Compound; Case; Theory; Remark; Result
slab of Si(110) whose top-layer atoms are each capped with one H; etch step (*Si)(*SiH)2SiF + HF(g) → (*Si)(*SiH)SiF2 + *SiH2 (HF breaking the Si-Si chain bond), 1.25 nm² slab model; r²SCAN+rVV10; -; "barrier ZPE correction (referenced to the adsorbed initial state) -0.14 eV; zero-point correction to the barrier measured from the separated reactants -0.07 eV; ΔE_ZPE of adsorption into the pre-reaction state 0.06 eV; ZPE correction to the reaction energy (separated reactants → product) 0.04 eV"
a shorted capacitor of wurtzite AlN (0001) between Ti-ended TiB2(0001) electrodes; 8 cation planes thick, AlB2-type TiB2 strained to fit the film, abrupt single-domain model; self-consistent HSE06 on r²SCAN+rVV10 geometries; "the same calculation in HSE06 missed its lab check; a hybrid is unreliable in the metal"; "electron injection barrier at the electrode from which the polarization points away 0.88 eV; Φn (P pointing toward the interface) 2.86 eV; hole injection barrier at the electrode from which the polarization points away 4.84 eV; p-type Schottky barrier with polarisation pointing towards the interface 2.86 eV"
AlH(CH₃)₂ on Al-terminated θ-CuAl₂(001) with 21.9 preadsorbed Cu atoms per nm²; lateral cell area: 1.46 nm²; RPBE//rev-vdW-DF2; "the same calculation in rev-vdW-DF2 missed its lab check on clean surfaces; the surface itself rearranges; the layer rearranges into a lower form than its reference; it may split as it lands; the layer has a lower arrangement that the search missed; the layer is metastable"; "adsorption energy E_ads (negative = bound) -1.49 eV; change in E_ads with respect to the pristine surface (positive = less strongly bound) -0.52 eV"
clean (110) face of AlAs; "reaction AsH3(g) → AsH2* + H* (dissociative adsorption; AsH2 goes to the Al atom and H to the As atom) at two bonded surface atoms (bare Al and bare As), lateral cell area of 1.36 nm²"; transition-state theory on r²SCAN+rVV10; "this method missed its lab check on barriers; a higher saddle may lie on the way"; "log10 of the number of barrier crossings per second per free site from the gas at 1 Torr, 400 °C 0.4; log10 of the number of barrier crossings per second per free site from the gas at 1 Torr, 550 °C 0.8; log10 of the number of barrier crossings per second per free site from the gas at 1 Torr, 700 °C 1.2; lg(k/s⁻¹), adsorbed state → TS, at 400 °C 5.0; lg(k/s⁻¹), adsorbed state → TS, at 550 °C 6.5; lg(k/s⁻¹), adsorbed state → TS, at 700 °C 7.4"
MgO; vacancy–B defect pair (VO–BMg), ground-state configuration in each charge state; HSE; not checked against measurements; "(2+/+) CTL above the VBM 3.86 eV; pressure coefficient of ε(+2/+1) − EV -16 meV/GPa; pressure derivative of the (+2/+1) level depth below the conduction-band minimum 80 meV/GPa"
asymmetric 48.9° grain boundary (1 -4 0)/(-10 -2 7) (Σ51) in CsCl-type RhAl; -; r²SCAN + Landauer transport; this method missed its lab check on pure metals' clean boundaries; "specific resistance 4.24 fΩ m²; mean probability of electron backscattering into the (1 -4 0) grain for incidence from that grain 66.5 %; mean probability of electron backscattering into the (-10 -2 7) grain for incidence from that grain 63.7 %; G/A (Landauer) 0.1534 ×10¹⁵ S/m²"
the gas-phase insertion MoO2Cl2 + SiCl2 → MoO2(SiCl3)Cl; -; PW6B95-D3(BJ)//ωB97X-D3(BJ); "the same calculation in ωB97M-V missed its lab check on transition metals' reaction enthalpies; a species has a lower, rearranged form"; H(products) − H(reactants) at 298 K -114.8 kJ/mol
(0001) face of beta-Si₃N₄ bearing 6.0 NH₂ and 6.0 NH species per square nanometre; "surface N atom (bonded to H and Si, and to Si of the adsorbate; donating an H bond to N; level with the adsorbate-free surface's top heavy atom) beside the adsorbed product of the step N-H* + SiH2(NHtBu)2 → N-SiH2(NHtBu)* + tBuNH2, at a coverage of 0.67/nm²"; r²SCAN+rVV10; the product may have lower forms; "nitrogen–hydrogen bond length 1.02 angstrom; nitrogen–silicon bond length 1.73 angstrom; substrate–adsorbate bond distance d(N–Si) 1.70 angstrom; H-to-acceptor separation in the H bond donated to nitrogen 1.99 angstrom"
Ir(acac)2* → Ir(CH₃C(O)CC(CH₃)O)(acac)* + H* on Ir(111); acac: acetylacetonate; RPBE//rev-vdW-DF2; this method puts whole depositions too far uphill; ΔrE for separately adsorbed species -0.56 eV
amorphous In-Ga-Zn-O (In:Ga:Zn = 1:3:2); "O atom (of a hydroxyl; neighbours Zn at 2.02 Å (which has 4 O), Ga at 2.14 Å (6 O), In at 2.28 Å (5 O); H at 0.972 Å; 0.97 Å from the defect) at interstitial H (charge +1; as a hydroxyl; nearest metals Zn at 2.4 Å, Zn at 2.5 Å, Ga at 2.6 Å, Zn at 2.7 Å and In at 2.7 Å), 1 eV smearing, energy calibration from the experimental ZnO peak position"; r²SCAN with half a core hole; "such values missed their lab check; a learned potential made the glass"; "O K-edge XANES onset energy at σ = 0.25 Mb 533.62 eV; E_centroid (O K-edge XAS, 528–548 eV) 540.09 eV; O K-edge XAS peak position (1st of 3 peaks) 537.1 eV; hν at the 2nd of 3 O K-edge absorption maxima 540.1 eV; energy of the 3rd of 3 peaks in the O K-edge XAS spectrum 543.6 eV"
reaction Hf(N(CH3)2)2(NH2)* → Hf(N(CH3)2)(NH2)* + N(CH3)2* on Hf/N-terminated HfN(100); -; rev-vdW-DF2; "this method puts whole depositions too far uphill; the program warned about an electronic state"; ΔrE for separately adsorbed species 0.19 eV
gas-phase ligand-exchange reaction NbBr₅ + AlH₃ → NbHBr₄ + AlH₂Br; -; ωB97X-D3(BJ); -; "Nb-H distance (new bond, first product) 1.69 angstrom; Nb-H Mayer BO (bond formed, product 1) 0.94; Hirshfeld partial charge on the Nb atom of the first product 0.59 e; distance between the newly bonded Al and Br atoms in the second product 2.25 angstrom; second-product Mayer bond order for the newly created Al–Br bond 1.18; Hirshfeld charge of the aluminum atom in the second product 0.49 e"